Simulation summary

tetragonal Rb₅Se₃ (No. 87)
functional: r2SCAN+rVV10
average electron effective mass: 0.57 mₑ

triclinic MnSr₂N₃ (No. 2)
functional: r²SCAN
average electron effective mass: 2.20 mₑ